Computed values

AlN, Ru<sub>i</sub> defect, charge +2 / DFT-HSE06 / minimum principal value of the onsite force-constant tensor Φ<sub>ii</sub> of the ruthenium atom: 31.7 eV/Å² / on-site force constant of Ru along the intermediate principal axis: 43.3 eV/Å² / on-site force constant of Ru along the stiffest direction: 43.3 eV/Å²